| crystal | case | method | remark | quadrupole coupling C_Q of ¹⁷O [MHz] |
|---|---|---|---|---|
| a-InGaZnO4 obtained at a quenching rate of 270 K ps⁻¹ | O atom (bonded to 1 In, 2 Ga and 1 Zn at 1.85 to 2.17 Å), defect-free, melt-quenched sample 3 | HSE06 on r2SCAN geometries | such values missed their lab check; a learned potential made the glass | 2.02 |
| In-Ga-Zn oxide (amorphous, 5:1:6 metal atomic ratio) | O atom (bonded to 2 In and 2 Zn; 2.68 Å from the defect) at an O vacancy holding two H (charge 0; as two H on metals; the missing O was bonded to 2 In and 1 Ga; nearest metals Ga at 1.8 Å, In at 2.1 Å, Zn at 3.0 Å, In at 3.2 Å and Zn at 3.4 Å) | LAK on r2SCAN geometries | such values missed their lab check; a learned potential made the glass; includes a lasting rearrangement of the glass | -2.31 |